According to HLE17, AgV₂O₆ (space group P-1, No. 2) has a calculated band gap of 0.44 eV.

At the HSE06+D3 level, CH4N2Se (space group Pnma) shows a calculated band gap of 4.23 eV.